Compound  Space group  Functional  Result
GaScLi₂Se₄  I4̄  GGA-PBEsol  elastic constant C33 46.46 GPa; elastic constant C44 14.47 GPa; Poisson's ratio (Hill average) 0.364; longitudinal speed of sound in a polycrystal 3.598 km/s; transverse speed of sound in a polycrystal 1.663 km/s; elastic Debye temperature 192.1 K
WCu4Al3  P4/mmm  r²SCAN  density of states within about 0.2 eV of the Fermi level 0.247 states/eV per atom